{"formula": "Cl₂Li₄O", "sg": "I4/mmm, No. 139", "xc": "r2SCAN", "atomic volume [Å³ per atom]": 13}
{"formula": "OF2", "sg": "Pnma", "xc": "r2SCAN+rVV10", "atomic volume [Å³ per atom]": 13}
{"formula": "LuPtAs", "sg": "P63/mmc", "xc": "r2SCAN", "atomic volume [Å³ per atom]": 19}
{"formula": "OZr₄", "sg": "R3̄, No. 148", "xc": "PBEsol", "atomic volume [Å³ per atom]": 18}